Computed values

Formula  System  Functional  Remark  N_s↑ − N_s↓ in the atom's PAW sphere [electrons]  α minus β p-electron population in the atom's PAW sphere [electrons]
InGaZnO4 (amorphous, low density, 4.75 g/cm³)  O atom (neighbours Ga at 1.84 Å (which has 3 O), Ga at 1.85 Å (4 O), Ga at 1.95 Å (4 O); 2.67 Å from the defect) at an O vacancy (charge +1; the missing O was bonded to 2 In and 1 Ga; nearest metals In at 1.6 Å, Ga at 1.9 Å, Zn at 2.5 Å, In at 2.8 Å and Ga at 3.0 Å)  r2SCAN  a learned potential made the glass; this form is never the stable one in HSE06  0.003  0.051